Simulation summary

barium nickelate (BaNiO₃) (space group No. 186), substitutional Hf on the Ba site (HfBa), 1 out of 6 by DFT-PBEsol => total magnetic moment per cell 2 μB, max. atomic spin moment m_s 0.474 μB
hexagonal Laves phase Fe₂Hf(101̄0) surface, 8.4 Å thick by DFT-r2SCAN => computed band gap 0.00 eV
PtNiTa₅Ti (space group No. 25) by EAM (force field) => compression modulus 145 GPa
Y2IrNiAl (space group Imm2), neutral Ir vacancy, 30-atom cell by BEEF-vdW => density of states N(E) averaged over approximately E_F ± 0.4 eV 0.800 states/eV per atom
Zr₃MgN (space group No. 221), neutral N monovacancy (VN), 35-atom simulation cell by DFT-r2SCAN => average outward displacement of the defect's nearest neighbors -0.009 Å, maximum displacement of a host atom from its unrelaxed position 0.031 Å
In2Ga3P2As3 (space group Cm), Zn substituting for In (next to 3 As and 1 P), 1 in 6 by DFT-r2SCAN => substitution energy E_sub 0.24 eV
AlCo₂Si₂ (space group No. 164), substitutional Cr on the Al site (CrAl), 1 out of 6 by DFT-PBEsol => substitution energy E_sub 1.77 eV
In6Al7 (space group R-3m), Pb substituting for In (16-fold site), 1 in 24 by DFT-HSE06 => substitution energy E_sub 0.11 eV
monoclinic barium bismuthate (space group No. 12), substitutional C on the O site (CO) (3-fold site), doped with 8.33% carbon by SCAN => density of states N(E) averaged over approximately E_F ± 0.4 eV 0.152 states/eV per atom
Ir₃FeRu (space group No. 12) by PET-OMat-S (machine-learned potential) => compression modulus 120 GPa
Zr₆CN₂ (space group No. 162) by DFT-HSE06 => density of states N(E) averaged over approximately E_F ± 0.4 eV 0.622 states/eV per atom
V₃NbS₁₂ (space group No. 1) by MACE-MPA-0 (machine-learned potential) (remark: doubtful: it includes the strain energy of another functional's geometry) => mixing energy relative to NbS₃ and VS₃ in the P1̄ structure 12.71 meV atom⁻¹
ordered PbSnSe₀.₅Te₁.₅ (space group No. 166) by DFT-r2SCAN => V/N 32.2 Å3/atom
NbZr₂Hf₂S₁₀ (space group No. 156), substitutional P on the S site (PS) (site 4 of 10), 1 out of 30 by DFT-r2SCAN => density of states N(E) averaged over approximately E_F ± 0.4 eV 0.271 states/eV per atom
ordered Ga₀.₅Al₀.₅Se₀.₅S₀.₅ (space group No. 164), nanosheet, 4L by MACE-MPA-0+D3(BJ) (machine-learned potential) => energy of cleavage 0.37 J/m^2
LaNiO6I (space group P312) by r²SCAN+rVV10 => max. atomic spin moment m_s 1.678 μB